DFT results

r2SCAN+rVV10 shifted to the HSE06 gap run on C15H17N3OS in P-1, no. 2 finished: refractive index n for 589 nm light polarised at 43° to the c axis = 1.56, n(589 nm) at 23° from the a axis = 1.88, principal refractive index at 589 nm (43° from b) = 2.17